DFT results

We ran r²SCAN+rVV10 on the Pt (111)–ZrO2 (001) (tetragonal zirconia structure) interface (remark: this method failed a lab check: a work of adhesion's change between two substrates) and found that its work of separation W_sep is 1.11 J m⁻², its work of adhesion (capped at twice the metal surface energy) is 1.11 J m⁻² and its angle of contact is 118 °. We ran r²SCAN+rVV10 on a film of cubic HfRu (110) on cubic ZnS (110) (remark: this method failed a lab check: work of separation) and found that its work of separation W_sep is 2.19 J m⁻². When the interface of HgxCd1−xTe (x = 0.4375) with CdTe on a (110) CdTe substrate is calculated with HSE06+SOC, the barrier height for electrons going from Hg0.4375Cd0.5625Te to CdTe is 0.526 eV, the barrier height for holes going from Hg0.4375Cd0.5625Te to CdTe is 0.224 eV, the calculated band gap of Hg0.4375Cd0.5625Te is 0.517 eV and the calculated band gap of CdTe is 1.27 eV. When β-tin is calculated with r2SCAN, the total magnetic moment per atom is 0.00 μ_B/atom.